Formula	Space group	Method	Wavenumber ν̃ of the most intense IR line [cm⁻¹]	Intensity of the strongest infrared line [km/mol]	IR intensity summed over all modes [km/mol]	Highest polar longitudinal optical phonon frequency [cm⁻¹]
Al2VO5	Cmcm	r2SCAN+U and HSE06	553	2420	8950	944